Calculations on BaCuBi (space group I4_1md, #109) with MACE-MPA-0 (machine-learned potential) yield a Hill-averaged shear modulus G_H of 20.13 GPa, a Young's modulus E in the Hill approximation of 50.33 GPa, a second-order elastic constant C11 of 56.41 GPa, a second-order elastic constant C12 of 18.09 GPa, a second-order elastic constant C13 of 20.21 GPa and a second-order elastic constant C33 of 74.78 GPa.
With PET-OMat-S (machine-learned potential), we obtain for the Ge_Ga defect (9-fold site) in Mg2Ga (space group P31c, #159) (1 in 18) (remark: doubtful) a substitution energy of -0.01 eV.
With HISS, we obtain for Ag3Ga2 (0001) (space group R-3, #148) (10.7 Å film) an electronic density of states near the Fermi level (within about 0.2 eV) of 0.231 states/eV per atom.
Calculations on PtIn2 (space group Fm-3m) with SCAN yield an electronic density of states near the Fermi level (within about 0.4 eV) of 0.414 states/eV per atom.